DFT results

- perovskite BaZrO3 with 2 Al for Zr and 1 O vacancy in 8 formula units, lowest arrangement found, stress-free, space group Amm2, pseudocubic axes a ≤ b ≤ c: GGA-PBEsol (remark: the same calculation in r2SCAN+rVV10 missed its lab check) soft-mode frequency along the a axis 125 cm-1, soft-mode frequency along the b axis 125 cm-1, soft phonon frequency for polarization along c 110 cm-1, fractional soft-mode contribution to ε_ion along a 0.13, soft-mode dielectric strength normalised to the sum over all polar phonons (E ∥ b) 0.13, soft-mode share of the c-axis lattice permittivity 0.52
- Ni(PF3)4* ⟶ Ni(PF3)3* + PF3* on Ni/Si-terminated NiSi(111) with an Cl areal density of 5.2 atoms per nm², 1.54 nm² surface supercell: harmonic transition-state theory on optB88-vdW//rev-vdW-DF2 (remark: the same calculation in rev-vdW-DF2 missed its lab check on clean surfaces' barriers; the barrier may be too high, as the path starts above the reactants' lowest state; the layer rearranges into a higher form than its reference, and a lower one may exist; the search may have missed a lower arrangement of the layer; may be too fast, as any rise to the separated fragments isn't counted) 200 °C forward rate constant, log10(k/s⁻¹) -1.7, 300 °C forward rate constant, log10(k/s⁻¹) 1.2, 400 °C forward rate constant, log10(k/s⁻¹) 3.1, log10 of the reactive uptake coefficient at 300 °C, excluding site blocking by the layer -9.8